DD-PBE0 gives Ca2AuP in Cm a calculated electronic band gap of 0.84 eV.